Calculated properties

4H-silicon carbide (P6₃mc), substitutional Te on the C site, 4H polytype, quasi-cubic (k) C site, charge +2 | r2SCAN + T-matrix (remark: not checked against measurements; the defect's scattering is probably a little low; a charged defect's resonance can depend on the cell's size) | lowest resonant phonon-scattering frequency (sharp or broad, from the scattering phase shifts): 3.5 THz
indium gallium zinc oxide (R3m), Fe interstitial defect, ordered model, charge +3, 5 unpaired electrons | HSE06 (partly with r2SCAN force constants) + T-matrix (remark: not checked against measurements; the defect's scattering is probably a little low; a charged defect's resonance can depend on the cell's size; leaves out scattering by the defect's spin or reorientation; the real, disordered material conducts heat much less well) | lowest resonant phonon-scattering frequency (sharp or broad, from the scattering phase shifts): 1.7 THz
zinc-blende ZnSe, substitutional P on the Se site, charge -1 | r2SCAN + T-matrix (remark: not checked against measurements; the defect's scattering is probably a little low; a charged defect's resonance can depend on the cell's size) | lowest resonant phonon-scattering frequency (sharp or broad, from the scattering phase shifts): 2.9 THz
α-alumina, substitutional P on the Al site, charge -2, P relaxed off the site | HSE06 (partly with r2SCAN force constants) + T-matrix (remark: not checked against measurements; the defect's scattering is probably a little low; a charged defect's resonance can depend on the cell's size) | lowest resonant phonon-scattering frequency (sharp or broad, from the scattering phase shifts): 3.2 THz
wurtzite AlN (P63mc), Cr on Al's site, charge +1, 2 unpaired electrons | PBEsol (partly with r2SCAN force constants) + T-matrix (remark: not checked against measurements; the defect's scattering is probably a little low; a charged defect's resonance can depend on the cell's size; leaves out scattering by the defect's spin or reorientation) | lowest resonant phonon-scattering frequency (sharp or broad, from the scattering phase shifts): 5.6 THz
zinc-blende Ge₀.₅Si₀.₅, substitutional Ta on the Ge site, ordered model, charge -1, 2 unpaired electrons | PBEsol (partly with r2SCAN force constants) + T-matrix (remark: not checked against measurements; leaves out scattering by the defect's spin or reorientation; from a small supercell, whose images affect the defect strongly; the real, disordered material conducts heat much less well) | lowest resonant phonon-scattering frequency (sharp or broad, from the scattering phase shifts): 1.9 THz
β-silicon nitride, substitutional Li on the Si site, charge -3 | PBEsol (partly with r2SCAN force constants) + T-matrix (remark: not checked against measurements; the defect's scattering is probably a little low; a charged defect's resonance can depend on the cell's size; this method makes the pure crystal's conductivity far too high) | lowest resonant phonon-scattering frequency (sharp or broad, from the scattering phase shifts): 5.1 THz
monoclinic hafnium oxide, substitutional Y on the Hf site, charge -1 | HSE06 (partly with r2SCAN force constants) + T-matrix (remark: not checked against measurements; the defect's scattering is probably a little low; a charged defect's resonance can depend on the cell's size; the host's anharmonic force constants fit less well than usual) | lowest resonant phonon-scattering frequency (sharp or broad, from the scattering phase shifts): 8.0 THz